| Compound | Symmetry | System | Theory | Remark | Result |
|---|---|---|---|---|---|
| In-Ga-Zn oxide (amorphous, 2:3:1 metal atomic ratio) | - | O atom (neighbours Zn at 1.93 Å (which has 4 O), Ga at 2.01 Å (5 O), Ga at 2.09 Å (5 O), In at 2.16 Å (5 O); 2.53 Å from the defect) at an O vacancy holding one H (charge +1; as H on metal; the missing O was bonded to 2 In, 1 Ga and 1 Zn; nearest metals Ga at 2.1 Å, In at 2.2 Å, Zn at 2.3 Å, In at 2.9 Å and Ga at 3.5 Å) | LAK ΔSCF on r2SCAN geometries | not checked against measurements; a learned potential made the glass; without the cell's charged background, about 0.2 eV higher per unit of positive charge | E$_B$(O 1s) − ⟨E$_B$(O 1s, defect-free film)⟩ 0.29 eV |
| bare 4H-SiC(11-20) | - | O atom (in C2H5O; bonded to C, and to Si of the surface) of reacted EtOH (split into C2H5O (on Si) and H (on C)), coverage 0.93 per nm² | HSE06 ΔSCF on r2SCAN+rVV10 geometries | not checked against measurements; other products may be lower | ΔBE of O 1s vs. O bonded to H and C in gas-phase C2H5OH -2.33 eV |
| a-InGaZnO$_4$ (cooling rate 270 K/ps) | - | hydroxyl's O at interstitial H (charge +1) | HSE06 ΔSCF on r2SCAN geometries | a learned potential made the glass; without the cell's charged background, about 0.2 eV higher per unit of positive charge; some sites include a lasting rearrangement of the glass | O 1s XPS binding-energy shift from the element's mean in the defect-free film (36-site average) 1.60 eV; O 1s core-level binding energy shift relative to the O average in the defect-free film (minimum over 36 sites) 0.33 eV; ΔBE(O 1s) relative to the O mean in the defect-free film (max of 36 sites) 2.53 eV; relative O 1s binding energy (O mean in the defect-free film set to zero), mean across the 7 sites with 2 In + 1 Zn coordination 1.42 eV |
| amorphous Ga-Zn-O with Ga:Zn = 1:1 | - | O atom (neighbours Ga at 1.93 Å (which has 5 O), Ga at 1.95 Å (4 O), Zn at 2.01 Å (4 O), Zn at 2.22 Å (4 O); 2.64 Å from the defect) at an O vacancy (charge 0; the missing O was bonded to 1 Ga and 3 Zn; nearest metals Zn at 1.4 Å, Zn at 1.8 Å, Zn at 2.1 Å, Ga at 2.2 Å and Ga at 3.5 Å) | r2SCAN ΔSCF | not checked against measurements; a learned potential made the glass | E$_B$(O 1s) − ⟨E$_B$(O 1s, defect-free film)⟩ 0.02 eV |
| amorphous In-Ga-Zn oxide (In:Ga:Zn = 10:1:1) | - | O atom (neighbours In at 2.13 Å (which has 6 O), In at 2.16 Å (6 O), In at 2.28 Å (6 O), In at 2.30 Å (6 O)), defect-free, quenched sample 6 | LAK ΔSCF on r2SCAN geometries | not checked against measurements; a learned potential made the glass | E$_B$(O 1s) − ⟨E$_B$(O 1s, defect-free film)⟩ -0.32 eV |
| In-Ga-Zn oxide (amorphous, 5:1:3 metal atomic ratio) | - | O atom (neighbours Zn at 1.98 Å (which has 4 O), In at 2.19 Å (5 O), In at 2.30 Å (4 O), In at 2.34 Å (6 O); 3.65 Å from the defect) at an O vacancy (charge 0; the missing O was bonded to 2 In and 2 Zn; nearest metals Zn at 1.5 Å, In at 1.9 Å, In at 2.0 Å, Zn at 2.9 Å and Zn at 3.5 Å) | HSE06 ΔSCF on r2SCAN geometries | not checked against measurements; a learned potential made the glass; the structure isn't a minimum in HSE06 | E$_B$(O 1s) − ⟨E$_B$(O 1s, defect-free film)⟩ -0.26 eV |
| aminated monoclinic HfO2(001), with 3.8 bridging NH2 and 3.8 bridging OH per nm² | - | O atom (bonded to C, and to Hf of the surface; accepting an H bond from N) of intact adsorbed HCOOH, coverage 0.95 per nm² | HSE06 ΔSCF on r2SCAN+rVV10 geometries | not checked against measurements; the surface is metastable, as it has a lower form; at best metastable, as a reacted form is lower; less sure, as electrons probably drifted into a level that the hole pulls down | O 1s BE shift (reference: O attached to C in HCOOH vapor) -1.09 eV |
| monoclinic ZrO$_2$ | P2$_1$/c, monoclinic | F-Ga pair (F$_{i}$–Ga$_{Zr}$), charge 0, on the O site with 3 Zr at 2.05 to 2.16 Å, atom: O with 1 Ga at 2.00 Å and 3 Zr at 2.23 to 2.36 Å, 2.0 Å from the defect | HSE06 ΔSCF on r2SCAN geometries | such values missed their lab check | O 1s core-level shift relative to the same site in the perfect crystal 0.09 eV; O 1s BE shift referenced to the mean over O sites in the pristine host 0.34 eV |
| amorphous In-Ga-Zn oxide (In:Ga:Zn = 2:1:2) | - | O atom (of those within 4 Å) whose 1s level changes most at an O vacancy (charge +2) | LAK ΔSCF on r2SCAN geometries | not checked against measurements; a learned potential made the glass; without the cell's charged background, about 0.2 eV higher per unit of positive charge; some sites include a lasting rearrangement of the glass | O 1s XPS binding-energy shift from the element's mean in the defect-free film (31-site average) 0.38 eV; O 1s core-level binding energy shift relative to the O average in the defect-free film (minimum over 31 sites) -0.71 eV; ΔBE(O 1s) relative to the O mean in the defect-free film (max of 31 sites) 1.10 eV; relative O 1s binding energy (O mean in the defect-free film set to zero), mean across the 3 sites with 2 In + 1 Ga coordination 0.46 eV; mean O 1s binding energy of the 5 sites bound to 2 In, 1 Ga and 1 Zn minus that of all O atoms in the defect-free film 0.56 eV; relative O 1s binding energy (O mean in the defect-free film set to zero), mean across the 3 sites with 2 In + 2 Zn coordination -0.07 eV |
| Si$_4$O$_5$N$_2$/Si(001) | - | O atom (bonded to 2 Si at 1.61 to 1.68 Å with an angle of 119°; 3.2 Å from the defect's centre; 0.6 Å into the Si from the interface) at a Si dangling bond (backed by three Si, a model of the Pb1 centre) with P in place of the Si (charge 0; 0.9 Å into the Si from the interface) in a stack | HSE06 ΔSCF | atoms' shifts narrowly missed their lab check; one small model of the interface | O 1s binding energy shift with respect to the same atom without the defect 0.09 eV |
| F-terminated amorphous Al$_2$O$_3$ (7.2 F nm⁻²) | - | O atom (bonded to Ru, and to Al of the surface) of intact adsorbed RuO4, adsorption density 0.90 nm⁻² | HSE06 ΔSCF on r2SCAN+rVV10 geometries | not checked against measurements; one small patch, and a learned potential made the glass; the surface is metastable, as it has a lower form; less sure, as electrons probably drifted into a level that the hole pulls down | O 1s BE shift (reference: O attached to Ru in RuO$_4$ vapor) -0.29 eV |
| In-Ga-Zn oxide (amorphous, 3:1:1 metal atomic ratio) | - | O atom (neighbours Ga at 1.93 Å (which has 5 O), Zn at 2.08 Å (5 O), In at 2.18 Å (6 O), In at 2.34 Å (6 O)), undefected host, quenched structure no. 7 | LAK ΔSCF on r2SCAN geometries | not checked against measurements; a learned potential made the glass | E$_B$(O 1s) − ⟨E$_B$(O 1s, defect-free film)⟩ -0.62 eV |